{"formula": "gas-phase reaction Zr(MeCp)(OiPr)3 → Zr(MeCp)(OiPr)2 + OiPr", "xc": "a collision-limit estimate on r2SCAN-D4//PBE0-D3(BJ)", "remark": "not checked against measurements", "log10 of an upper bound on the high-pressure rate constant in s⁻¹ (200 °C)": -28.0, "log10 of an upper bound on the high-pressure rate constant in s⁻¹ (300 °C)": -19.6, "log10 of an upper bound on the high-pressure rate constant in s⁻¹ (400 °C)": -13.7}
{"formula": "CuAl", "sg": "C2/m", "case": "antisite Al on the Cu sublattice, the 2a Cu site, cell with β = 125°", "xc": "r2SCAN + defect scattering theory", "remark": "not checked against measurements", "residual resistivity in the dilute limit (averaged over directions) [μΩ cm per at.%]": 3.00, "residual resistivity in the dilute limit (along a) [μΩ cm per at.%]": 3.42, "residual resistivity in the dilute limit (along b) [μΩ cm per at.%]": 2.35, "residual resistivity in the dilute limit (along c) [μΩ cm per at.%]": 2.73}
{"formula": "F on O's site in amorphous In-Ga oxide (In:Ga = 2:1)", "case": "at an O site originally bonded to Ga at 1.92 Å, Ga at 1.93 Å, In at 2.12 Å, In at 2.17 Å, Fermi level at the conduction band minimum, against ½F2 and ½O2", "xc": "DD-PBE0", "remark": "a learned potential made the glass; not checked against measurements; one site in one model", "formation energy (charge +1) [eV]": -0.43, "formation energy (charge -1) [eV]": 1.88}
{"formula": "clean β-Si₃N₄(0001) surface", "case": "Si atom (in C4H11NSi; bonded to 2 C and N, and to N of the surface) of reacted SiMe3(NMe2) (split into C4H11NSi (on N and Si), H (on N) and CH3 (on Si)), coverage 0.67 per nm²", "xc": "r2SCAN on r2SCAN+rVV10 geometries", "remark": "the surface is metastable, as it has a lower form; other products may be lower", "Bader charge of Si (ground state) [e]": 2.81, "Bader charge of Si (with the core hole, counting its charge) [e]": 2.00, "adsorbate's gain of Bader electrons with the core hole (which overstates the charge transfer)": 0.48}
{"formula": "a single Cu adatom on one layer of pseudomorphic Pt on Ir(111)", "xc": "transition-state theory on RPBE with r2SCAN+rVV10's prefactor", "remark": "not checked against measurements; the added element's arrangement is assumed; only a scale, as the barrier is under 3 kT", "rate per path of hopping in the easiest direction (400 °C) [s⁻¹]": 2.1e+11}
{"formula": "OH-terminated amorphous HfO₂ (6.7 OH nm⁻²)", "case": "surface Hf atom (bonded to 6 O, and to O of the adsorbate; 3.1 Å below the adsorbate-free surface's top heavy atom) beside the adsorbed product of the step O-HfCl3* + H2O → O-HfCl2(OH)* + HCl (earlier: HfCl4 binds at O-H and loses Cl as HCl), coverage 0.84 per nm²", "xc": "r2SCAN ΔSCF on r2SCAN+rVV10 geometries", "remark": "its lab check passed, but had no case like this; one small patch, and a learned potential made the glass; the product may have lower forms; less sure for a transition metal in a compound", "core-level Hf 4f7/2 binding-energy shift (relative to the substrate's own line) [eV]": 0.61, "initial-state part of the Hf 4f7/2 shift (relative to the substrate's own line) [eV]": 0.50, "final-state (screening) part of the Hf 4f7/2 shift (relative to the substrate's own line) [eV]": 0.11}
{"formula": "gas-phase dissociation GaCl2(NMe2) → GaCl2 + NMe2", "xc": "CCSD(T)//ωB97X-D3(BJ)", "remark": "not checked against measurements", "bond dissociation energy at 0 K [eV]": 3.33}
{"formula": "bare RuAl(110) surface", "case": "surface Ru atom (bonded to 6 Al and 4 Ru, and to N of the adsorbate; 0.2 Å above the adsorbate-free surface's top heavy atom) beside intact adsorbed HNMe2, coverage 1.00 per nm²", "xc": "r2SCAN ΔSCF on r2SCAN+rVV10 geometries", "remark": "its lab check passed, but had no case like this", "core-level Ru 3d5/2 binding-energy shift (relative to the substrate's own line) [eV]": 0.23, "initial-state part of the Ru 3d5/2 shift (relative to the substrate's own line) [eV]": 0.36, "final-state (screening) part of the Ru 3d5/2 shift (relative to the substrate's own line) [eV]": -0.13}